DFT results

At the ωB97M-V//ωB97X-D3(BJ) level, gaseous BMe(AsH3) (name: (arsine)(methyl)boron) (remark: the ion is at best metastable) shows a B 2p character of the added electron's orbital in the geometry-optimised anion of 50 %, a H 1s character of the added electron's orbital in the geometry-optimised anion of 26 %, an As 4p character of the added electron's orbital in the geometry-optimised anion of 10 %, an excess-electron MO fraction outside the free atoms' occupied AO shells (optimized anion) of 12 % and an RMS radius of the excess-electron orbital in the relaxed anion of 2.5 angstrom.
According to ωB97M-V//ωB97X-D3(BJ), gaseous BMe2Br (name: bromodimethylborane) (remark: the ion is at best metastable) has a B 2p character of the added electron's orbital in the geometry-optimised anion of 51 %, a H 1s character of the added electron's orbital in the geometry-optimised anion of 13 %, a B 2s character of the added electron's orbital in the geometry-optimised anion of 9 %, a Br 4p character of the added electron's orbital in the geometry-optimised anion of 7 %, an excess-electron MO fraction outside the free atoms' occupied AO shells (optimized anion) of 17 % and an RMS radius of the excess-electron orbital in the relaxed anion of 2.2 angstrom.